First-principles data

DFT (PBE) run on MgHg4Te5 (I-4m2), (100) surface, 4.6 Å film finished: electron affinity (EA) = 3.44 eV
DFT-LDA run on Si (elemental silicon), (001) facet, 10.9 Å film, hydrogen-capped finished: ionization potential = 5.06 eV
DFT (PBEsol) run on In4AsP2Sb (P-42m) finished: longitudinal sound speed in the polycrystalline material = 4.140 km/s, polycrystalline transverse sound velocity = 2.211 km/s, Debye temperature from elastic wave velocities = 241.3 K
PBE0@PBE run on GeSiO4 (P21), (001) surface, 21.1 Å film finished: theoretical band-gap energy = 5.60 eV
DFT-LDA run on AuSn2 (Pbca), (100) surface, 7.1 Å film finished: work function φ = 4.20 eV
PET-MAD-S 1.6 (machine-learned potential) run on AlB2-type ZrB2 (P6/mmm), neutral N interstitial, 24-atom cell, B-rich finished: formation energy E_f = 3.13 eV
DFT-LDA run on CsNaPdI₂Br₄ (I4̄m2, #119) finished: mean atomic volume = 30.6 Å3/atom
PET-OMat-S (machine-learned potential) run on Co₂P (dicobalt phosphide) (Pnma, #62), (001) facet, 6.5 Å film finished: specific surface energy = 1.82 J/m²